DFT results

crystal	space group	system	theory	remark	substitution energy [eV]
Bi2Sb4Te9	P3m1	Pb substituting for Sb (site 2 of 4), 1 in 12	r2SCAN+D3(BJ)	-	-0.36
PdSe	P42/m	Ge substitutional on Se, site fraction 1/16	r2SCAN-L	doubtful: it includes the strain energy of another functional's geometry	0.99
BaSc2Pt2	I4/mmm	Ti substitutional on Sc, site fraction 1/10	HSE	doubtful: it includes the strain energy of another functional's geometry	1.05
SrCa5Se6	C2/m	Cl substitutional on Se (site 1 of 2), site fraction 1/18	LDA	doubtful: it includes the strain energy of another functional's geometry	-0.02
Cs2PdHgBr6	I4/mmm	Cl substituting for Br (next to 1 Pd), 1 in 24	HSE	-	-0.22
Ba2Cu2Cd2S5	C2/m	Ag substituting for Cu, 1 in 6	r2SCAN+rVV10	-	0.14
ScZr3Zn8	P3m1	Ta substituting for Zr (next to 12 Zn and 4 Zr), 1 in 9	r2SCAN+SOC	-	0.72
Ca3Ni2Sn4	C2/m	Sb substitutional on Sn (9-fold site), site fraction 1/16	r²SCAN	-	-0.41
Sr3HfGe2O9	P-3m1	P substituting for O (next to 1 Ge and 1 Hf), 1 in 27	SevenNet-0 (machine-learned potential)	-	6.51
Cu6TaNbSe8	I-4m2	Sb substitutional on Se (next to 3 Cu and 1 Ta), site fraction 1/16	r²SCAN	-	2.11
W2S3Te	-	Bi substitutional on W (next to 5 S and 1 Te) in a sheet, site fraction 1/12	HSE	-	5.00
delafossite YCuO2	R-3m	Pb substitutional on Y, site fraction 1/7	LDA	doubtful: it includes the strain energy of another functional's geometry	7.33
InAl9Sb10	P1	Mg substitutional on Al (site 9 of 9), site fraction 1/18	MACE-MPA-0 (machine-learned potential)	-	-0.07
Ir5Sn7	I4mm	Co substitutional on Ir (9-fold site), site fraction 1/15	GGA-PBEsol	-	0.37
Nb3Co	Pm-3n	Rh substitutional on Co, site fraction 1/8	mBEEF	doubtful: it includes the strain energy of another functional's geometry	-1.22
YHfCo4	F-43m	Ca substitutional on Y, site fraction 1/4	r²SCAN	-	1.06
CaIrGa4	Pmma	Ge substituting for Ga (next to 2 Ca, 8 Ga and 2 Ir), 1 in 16	GGA-PBEsol	-	0.18
Ra2ScWO6	Fm-3m	Ta substitutional on W, site fraction 1/4	r²SCAN	-	-3.35
CaWO4	I41/amd	Nb substitutional on W, site fraction 1/6	HSE	-	1.78
In6Ga	C2/m	Cd substituting for In (next to 2 Ga and 10 In), 1 in 24	HSE	-	0.11
Ca6As3O2	Fmmm	Sb substitutional on As (8-fold site), site fraction 1/9	r²SCAN	-	0.77
δ-Al3Ni2	P-3m1	As substitutional on Ni, site fraction 1/18	PET-OMat-S (machine-learned potential)	-	2.29
Sn7Ge2Si7	P2	Bi substitutional on Sn (site 4 of 5), site fraction 1/14	HSE	-	1.24
FeAl3Si2	Pbcn	Sb substitutional on Si, site fraction 1/8	GGA-PBEsol	-	0.85